Calculated properties

Within r2SCAN+rVV10, an O atom (bonded to 3 Al of the surface) of reacted W(CO)6 (split into C6O5W (on Al) and O (on Al)) on pristine aluminum (111) substrate (adsorbed at an areal density of 0.91/nm²) (remark: other products may be lower) is found to have a closest O–Al contact distance to the surface of 1.82 angstrom, a max. O-Al bond length (adsorbate-substrate) of 1.83 angstrom and a height z (z = 0 at the top heavy atom of the adsorbate-free surface) of 0.9 angstrom.

Within r2SCAN+rVV10, Ni substituting for Ti at the coincidence interface of C54 TiSi<sub>2</sub>(001) with two sheets of graphene (substituting on the most compressed Ti site, one solute atom per 0.59 nm², matched at 1:4 surface cells, rotated by 0.1°, graphene strained by -2.8% and -3.4%, with a the shortest axis and c the longest) (remark: not checked against measurements; an idealized interface, with no sites tried inside the graphene) is found to have a ΔE<sub>seg</sub> from a substitutional site in bulk TiSi<sub>2</sub> (negative = attractive) of -0.11 eV.

Within r2SCAN on r2SCAN+rVV10 geometries, an N atom (in C9H17N2Zr; bonded to 2 C and Zr; N-C 1.44 Å, N-Zr 2.08 Å) of the adsorbed product of the step O-H* + ZrCp(NMe2)3 → O-Zr(C5H5)(NMe2)2* + HNMe2 on hydroxylated monoclinic (-111) HfO<sub>2</sub> with surface densities of 2.3 × 10¹⁴ cm⁻² terminal OH, 2.3 × 10¹⁴ cm⁻² bridging OH and 2.3 × 10¹⁴ cm⁻² H<sub>2</sub>O (adsorbed at an areal density of 0.76/nm²) (remark: the product may have lower forms) is found to have a Bader charge on N in the ground state of -1.25 e, a Bader charge on N in the core-hole state, including the charge of the hole of -1.21 e and a number of electrons gained by the adsorbate on core-hole formation from Bader analysis, which overestimates the charge transfer of 0.14.

Within CCSD(T)//ωB97X-D3(BJ), the gas-phase ligand exchange WH3Cl3 + AlH3 → WH4Cl2 + AlH2Cl (remark: not checked against measurements) is found to have a ΔH of reaction at 298 K of -57.1 kJ mol⁻¹.

Within transition-state theory on rev-vdW-DF2//r2SCAN+rVV10, the reaction O-AlMe(OiPr)* + NH2 → O-Al(OiPr)(CH2)* + NH3 (hydrogen abstraction by a radical; following O-H* + AlMe2(OiPr) → O-AlMe(OiPr)* + CH4; the grafted Al is bonded to one O and one OH of the surface) on hydroxylated α-cristobalite SiO<sub>2</sub>(101) (single silanols, 4.9 OH/nm²) (lateral cell size 1.63 nm²) (remark: not checked against measurements; a higher saddle may lie on the way; a lower path may exist; depends by tenths of an eV on whether the radical is hydrogen-bonded; depends on whether the radical takes a hydrogen bond) is found to have a log10 of the rate constant (s⁻¹) for reaction from the adsorbed state at 100 °C of 5.4 and a log10 of the rate constant (s⁻¹) for reaction from the adsorbed state at 200 °C of 7.2.

K at the Ga position in monoclinic gallia (charge +2, spin 2, on the Ga site with 4 O at a mean 1.84 Å, about C1 symmetry, nucleus: K with 5 O at 2.23 to 3.12 Å, part of the defect, 2.23 Å from the atom with the most spin) was studied in DD-PBE0 on HSE06 geometries (remark: a lower, rearranged state exists; the ground state is unsure), where its quadrupole coupling constant C<sub>Q</sub> of ³⁹K equals 3.91 MHz and its Voronoi atomic spin population ρ equals 0.078 electrons.

Within r2SCAN-D4/SMD//B3LYP-D4, Ga-N bond breaking by F⁻(aq) in GaN modeled as a Ga(OH)<sub>2</sub>(H<sub>2</sub>O)-NHGa(OH)<sub>2</sub>(H<sub>2</sub>O) cluster (with 3 extra explicit water molecules and 1 M etchant, route where the new group first attaches to the metal) (remark: this method missed its lab check; includes the metal's uptake of water; the metal may hold too few waters; forms with a further bridge, which can be much lower, were left out) is found to have a first transition-state free energy referenced to the reactants at infinite separation (gallium–fluorine bond formation, 25 °C) of 7.7 kJ mol⁻¹.

Within TASK, oxygen-vacancy–nitrogen complex near the interface of an amorphous Hf<sub>0.5</sub>Zr<sub>0.5</sub>O<sub>2</sub> film on amorphous SiO<sub>2</sub> (depth in a-Hf<sub>0.5</sub>Zr<sub>0.5</sub>O<sub>2</sub> = 1.2 Å, relative to interface 1) (remark: one site in one model; a metastable level in HSE06; the defect moves or rebonds away from this site; includes a wider rearrangement of the stack; the same calculation in HSE06 missed its lab check) is found to have a (+1/0) charge transition level above the VBM of amorphous Hf<sub>0.5</sub>Zr<sub>0.5</sub>O<sub>2</sub> of 1.28 eV.

Within r2SCAN + T-matrix and Boltzmann transport, Cu at the Si position in 3C-carborundum (charge state -1, 2 unpaired electrons, free-carrier scattering neglected, defect concentration 1 × 10²⁰ cm⁻³) (remark: this method missed its lab check on dopants that give free carriers; the defect's scattering is probably a little low; leaves out scattering by the defect's spin or reorientation; may not be converged in the phonon mesh; rough, as its electronic state depends on the k-points; sensitive to a small gap between the defect's levels) is found to have a lattice thermal conductivity at 300 K with a boundary scattering length of 20 nm of 27.5 W/(m·K), a lattice thermal conductivity at 300 K with a boundary scattering length of 100 nm of 53.9 W/(m·K) and a lattice thermal conductivity at 300 K with a boundary scattering length of 1000 nm of 75.5 W/(m·K).

The band of the Si-N stretch of NH2 bonded to Si (mixed with the motion of the slab's own bonds; the higher in wavenumber of 2 such; 2 modes per cell) at the reacting site after the step N-HfCl(NH2)2* + NH3 → N-Hf(NH2)3* + HCl (earlier: HfCl4 binds at N-H and loses Cl as HCl, then NH3 replaces the grafted group's Cl with NH2, releasing HCl (twice)) on β-Si<sub>3</sub>N<sub>4</sub>(0001) with 6.0 NH<sub>2</sub>/nm² and 6.0 NH/nm² (A<sub>cell</sub> = 1.5 nm²) was studied in rev-vdW-DF2 (remark: the product may have lower forms), where its mean length of the bonds involved in the stretch equals 1.734 angstrom.

Within rev-vdW-DF2, the band of the antisymmetric Si-H stretch of SiH2 bonded to two Si (one mode per cell) at the reacting site after the step Si2H6(g) → Si2H5* + H* (at the two atoms of one dimer (bare Si and bare Si)) on clean Si<sub>0.5</sub>Ge<sub>0.5</sub>(001)-(2×1) surface (A<sub>cell</sub> = 2.5 nm²) (remark: the product may have lower forms) is found to have a mean length of the bonds involved in the stretch of 1.501 angstrom.

A metal with a share of the trapped electrons at an O vacancy (charge 0) in amorphous In-Ga-Zn oxide (In:Ga:Zn = 10:1:1) was studied in DFT (r2SCAN) (remark: such values missed their lab check, which had only other elements; a learned potential made the glass; some sites may ionize in a larger cell; some sites include a lasting rearrangement of the glass), where its mean magnitude of the ¹¹⁵In quadrupolar coupling constant C_Q over 42 sites where that atom is In equals 197 MHz, its smallest ¹¹⁵In NMR quadrupolar coupling magnitude C_Q among 42 sites where the atom in question is indium equals 63 MHz, its largest ¹¹⁵In NMR quadrupolar coupling magnitude C_Q among 42 sites where the atom in question is indium equals 347 MHz, its 1σ scatter of absolute ¹¹⁵In C_Q values over 42 sites occupied by In equals 76 MHz, its ¹¹⁵In NMR quadrupolar coupling magnitude abs(C_Q), averaged over the 7 sites with 3 In–O bonds each equals 271 MHz and its ¹¹⁵In NMR quadrupolar coupling magnitude abs(C_Q), averaged over the 24 sites with 4 In–O bonds each equals 188 MHz.

A defect pair of Mg at the Zr position and Hf at the Zr position in monoclinic zirconium oxide in P2<sub>1</sub>/c, no. 14 (charge -1, spin 1/2, about C1 symmetry, nucleus: Zr with 7 O at 2.03 to 2.25 Å, 2.2 Å from the atom with the most spin) was studied in hybrid DFT (HSE06) (remark: this charge is never the stable one; the isotropic part lacks core polarization), where its ⁹¹Zr anisotropic hyperfine coupling constant b (A∥ = a + 2b) equals 0.68 MHz.

the reaction of NbBr<sub>5</sub> with SiHCl<sub>3</sub> to form Nb(SiCl<sub>3</sub>)Br<sub>4</sub> and HBr in the gas phase was studied in r2SCAN-D4//ωB97X-D3(BJ) (remark: not checked against measurements; an atom bridges the metal and another atom in the product), where its ΔH of reaction at 298 K equals 105.8 kJ mol⁻¹.

Within HSE06 ΔSCF on r2SCAN+rVV10 geometries, a surface O atom (bonded to Ti, and to Ti of the adsorbate; 0.1 Å above the adsorbate-free surface's top heavy atom) beside the adsorbed product of the step O-TiF3* + H2O → O-TiF2(OH)* + HF (earlier: TiF4 binds at O-H and loses F as HF) on hydroxylated (001) face of anatase-phase TiO<sub>2</sub> bearing 4.7 terminal OH groups per square nanometer (adsorbed at an areal density of 0.78/nm²) (remark: its lab check passed, but had no case like this; the real surface's full reconstruction is left out; the product may have lower forms) is found to have an O 1s core ionization energy (relative to the vacuum level of the surface with no adsorbate, calibrated using one experimental peak) of 535.87 eV and an O 1s BE shift from the substrate signal of 0.12 eV.

The (4 3 -1) free surface of tungsten silicide (WSi<sub>2</sub>) (C11b structure, unreconstructed, vicinal to (110), third lowest-energy step-edge termination in PBEsol at chemical potentials midway between the elemental limits, least-coordinated atom W (5 neighbours), 1 Si atom per period short of bulk and terraces) was studied in RPBE on rescaled PBEsol geometries (remark: not checked against measurements), where its E<sub>vac</sub> − E<sub>F</sub> equals 3.95 eV.

the product complex for the gas-phase protonolysis reaction TiH<sub>3</sub>I + H<sub>2</sub> → TiH<sub>4</sub> + HI (multiplicity: singlet) was studied in r2SCAN-D4//ωB97X-D3(BJ) (remark: not checked against measurements), where its ΔH(298 K) relative to separated reactants equals 168.3 kJ mol⁻¹.

Within r2SCAN+rVV10, one C atom on free-standing graphene with a six-atom hole (one ring) (remark: r2SCAN+rVV10 missed the one such barrier measured; the atom falls into the opening, which then holds it; leaving the opening costs more; changing places with one of the sheet's atoms may be far easier) is found to have an energy barrier for passing through the sheet from the landing site of 0.00 eV.

Within rev-vdW-DF2, Al/Ni-terminated NiAl(110) precovered with 7.5 CH<sub>3</sub> per nm², with a further CH<sub>3</sub> adsorbed (lateral cell area: 0.94 nm²) (remark: the layer rearranges into a lower form than its reference) is found to have a nearest surface Al distance from adsorbate C of 2.16 angstrom, a nearest surface Ni distance from adsorbate C of 2.26 angstrom and a r(C–H) within the adsorbate of 1.11 angstrom.

Within PBE0-D3(BJ)//ωB97X-D3(BJ), the reaction of Hf(NH<sub>2</sub>)F<sub>3</sub> with NH<sub>3</sub> to form Hf(NH<sub>2</sub>)<sub>2</sub>F<sub>2</sub> and HF in the gas phase (remark: the same calculation in ωB97M-V missed its lab check on transition metals' reaction enthalpies) is found to have a ΔH of reaction at 298 K of 108.2 kJ mol⁻¹.

the reaction H2O* + O* → 2 OH* on Al/Co-terminated CoAl(110) precovered with 6.6 AlCl per nm² (lateral cell area: 0.91 nm²) was studied in RPBE//rev-vdW-DF2 (remark: an adsorbed state may be short-lived), where its activation energy E<sub>a</sub> (reference: reactants adsorbed separately) equals 0.31 eV.

Within CCSD(T)//ωB97X-D3(BJ), the gas-phase dissociative ionization e⁻ + SnCl3(SMe) → SnCl3 + SMe⁺ (rearranged) + 2 e⁻ (remark: not checked against measurements) is found to have a thermochemical reaction threshold ΔE(0 K) of 10.69 eV.

An O atom (bonded to 2 Ga and 1 Zn; 3.82 Å from the defect) at interstitial H (charge -1; as H on metal; nearest metals Zn at 1.7 Å, Zn at 1.8 Å, Ga at 3.1 Å, Zn at 3.1 Å and Ga at 3.2 Å) in amorphous In-Ga-Zn oxide (In:Ga:Zn = 3:2:1) was studied in HSE06 on r2SCAN geometries (remark: such values missed their lab check; a learned potential made the glass; usually not the lowest form at this charge), where its ¹⁷O quadrupole coupling constant (C_Q) equals 6.00 MHz.

Within DFT (r2SCAN), interstitial Ta in wurtzite gallium(III) nitride in P6<sub>3</sub>mc, no. 186 (overall spin moment 1 μB when the defect charge is +2, 0 μB when it is +1, metastable arrangement when it is +1) (remark: the same atoms are lower as another defect; one charge would lose its carrier to a band; one vibration describes it poorly; such barriers missed their lab check, and real ones can be far lower) is found to have a classical activation energy for electron capture at charge +2, from the CC diagram of 0.29 eV.